Computed values

compound; space group; system; method; result; measured
Ti4GeN2; Cmcm; (130) surface; the study of adsorption in HSE06+D4 (starting from r2SCAN's structures); Cl adsorption energy (HSE06+D4) -2.94 eV; -
praseodymium zirconate pyrochlore; -; -; r2SCAN meta-GGA; "density 6.14 g/cc; formation energy ΔEcp relative to the most competing phases -40 meV/atom"; density 6270 kg/m³
double perovskite Cs2BiCuCl6(111) surface; Fm-3m, cubic; -; r2SCAN+rVV10; ionization energy 4.6 eV; -
ordered Mg0.25Cd0.75S(331) surface; P-43m, cubic; -; r2SCAN+rVV10; surface energy 0.8 J/m^2; -